Calculated properties

- WMoS₂Se₂ (P3m1), neutral vacant sulfur site (site 4 of 4), 36-atom supercell, elemental reference states: PET-OMat-S+D3(BJ) (machine-learned potential) defect formation enthalpy ΔH_f 3.81 eV
- NbRu₂Ti (Fm3̄m), (110) surface, t_film = 8.7 Å: GGA-PBEsol (remark: doubtful) density of electronic states g(E) within roughly 0.2 eV on either side of the Fermi level 0.717 states/eV per atom